DFT results

## beta-SiC, substitutional Br on the C site
DD-RSH-CAM results
no-phonon line energy for hole trapping by the defect in charge state +2: 1.48 eV
relaxation energy for hole capture in charge state +2: 0.12 eV
free-to-bound emission peak (radiative hole capture, initial q = +2): 1.36 eV
emission FWHM at 300 K for hole capture in charge state +2: 0.19 eV

## rutile SnO2, substitutional W on the Sn site
DD-RSH-CAM results
no-phonon line energy for hole trapping by the defect in charge state +1: 2.74 eV
relaxation energy for hole capture in charge state +1: 0.93 eV
mean energy of the phonons coupled to hole capture by a centre of charge +1: 81 meV
Huang–Rhys factor S (lower bound, hole capture, q = +1): 11.4
classical barrier for nonradiative hole capture in charge state +1: 0.89 eV
free-to-bound emission peak (radiative hole capture, initial q = +1): 1.81 eV

## anatase TiO2 [I41/amd], interstitial Mg
DD-RSH-CAM results
remark: a lower state may be missing; this method missed its lab check on levels
no-phonon line energy for hole trapping by the defect in charge state +1: 4.22 eV
relaxation energy for hole capture in charge state +1: 0.93 eV
mean energy of the phonons coupled to hole capture by a centre of charge +1: 92 meV
Huang–Rhys factor S (lower bound, hole capture, q = +1): 10.1
classical barrier for nonradiative hole capture in charge state +1: 2.91 eV
free-to-bound emission peak (radiative hole capture, initial q = +1): 3.29 eV

## wurtzite BeO [P63mc], substitutional Cu on the Be site
DD-RSH-CAM results
remark: this method missed its lab check on levels
no-phonon line energy for hole trapping by the defect in charge state -1: 6.60 eV
relaxation energy for hole capture in charge state -1: 1.12 eV
mean energy of the phonons coupled to hole capture by a centre of charge -1: 113 meV
Huang–Rhys factor S (lower bound, hole capture, q = -1): 9.9
classical barrier for nonradiative hole capture in charge state -1: 6.70 eV
free-to-bound emission peak (radiative hole capture, initial q = -1): 5.48 eV

## tetragonal PbTiO3, substitutional Cu on the Pb site
r²SCAN with HSE06 band edges results
remark: this method missed its lab check on levels
no-phonon line energy for hole trapping by the defect in charge state -1: 2.15 eV
relaxation energy for hole capture in charge state -1: 1.02 eV
mean energy of the phonons coupled to hole capture by a centre of charge -1: 58 meV
Huang–Rhys factor S (lower bound, hole capture, q = -1): 17.7
classical barrier for nonradiative hole capture in charge state -1: 0.31 eV
emission FWHM at 300 K for hole capture in charge state -1: 0.64 eV

## HfZrO4 [Cmmm], substitutional N on the O site, at the 4g position coordinated by 1 Hf and 2 Zr atoms, mean bond length 2.10 Å
HSE06 hybrid DFT results
remark: not checked against measurements
0–0 transition energy for electron capture starting from charge state 0: 3.46 eV
reorganization energy for electron capture by the q = 0 defect: 1.33 eV
mean phonon energy Eph for capture of an electron by the 0 charge state: 54 meV
Huang–Rhys factor (lower bound) for electron capture in the 0 charge state: 24.7
classical barrier for nonradiative electron capture in the 0 charge state: 0.85 eV
free-to-bound emission peak (radiative electron capture, initial q = 0): 2.13 eV

## ferroelectric LiTaO3, substitutional Ru on the Ta site
DD-RSH-CAM results
no-phonon line energy for hole trapping by the defect in charge state -1: 3.39 eV
relaxation energy for hole capture in charge state -1: 0.94 eV
mean energy of the phonons coupled to hole capture by a centre of charge -1: 91 meV
Huang–Rhys factor S (lower bound, hole capture, q = -1): 10.3
classical barrier for nonradiative hole capture in charge state -1: 1.61 eV
free-to-bound emission peak (radiative hole capture, initial q = -1): 2.46 eV

## α-TeO2 [P41212], substitutional In on the Te site
r²SCAN with HSE06 band edges results
no-phonon line energy for hole trapping by the defect in charge state -3: 2.87 eV
relaxation energy for hole capture in charge state -3: 0.91 eV
mean energy of the phonons coupled to hole capture by a centre of charge -3: 45 meV
Huang–Rhys factor S (lower bound, hole capture, q = -3): 20.3
classical barrier for nonradiative hole capture in charge state -3: 1.04 eV
emission FWHM at 300 K for hole capture in charge state -3: 0.57 eV

## MgO [Fm-3m], substitutional Ce on the Mg site
r²SCAN with HSE06 band edges results
remark: an unsure finite-size correction; not checked against measurements
no-phonon line energy for hole trapping by the defect in charge state +1: 3.29 eV
relaxation energy for hole capture in charge state +1: 0.97 eV
mean energy of the phonons coupled to hole capture by a centre of charge +1: 84 meV
Huang–Rhys factor S (lower bound, hole capture, q = +1): 11.5
classical barrier for nonradiative hole capture in charge state +1: 1.39 eV
emission FWHM at 300 K for hole capture in charge state +1: 0.70 eV

## fluorite CaF2, C interstitial
r²SCAN with HSE06 band edges results
remark: a lower state may be missing
0–0 transition energy for electron capture starting from charge state +1: 4.84 eV
reorganization energy for electron capture by the q = +1 defect: 4.91 eV

## diamond (C), Ru interstitial
DD-RSH-CAM results
remark: a lower state may be missing; not converged with the cell's size; this method missed its lab check on levels
0–0 transition energy for electron capture starting from charge state +1: 3.08 eV
reorganization energy for electron capture by the q = +1 defect: 0.13 eV
mean phonon energy Eph for capture of an electron by the +1 charge state: 105 meV
Huang–Rhys factor (lower bound) for electron capture in the +1 charge state: 1.2
classical barrier for nonradiative electron capture in the +1 charge state: 16.68 eV
free-to-bound emission peak (radiative electron capture, initial q = +1): 2.95 eV

## GeSi3 [P-4m2], Mo interstitial, ordered phase of the alloy
HSE06 hybrid DFT results
remark: a lower state may be missing; this method missed its lab check on levels
0–0 transition energy for electron capture starting from charge state +1: 0.62 eV
reorganization energy for electron capture by the q = +1 defect: 0.06 eV
free-to-bound emission peak (radiative electron capture, initial q = +1): 0.56 eV
luminescence band width at 300 K for capture of an electron by the defect with charge +1: 0.13 eV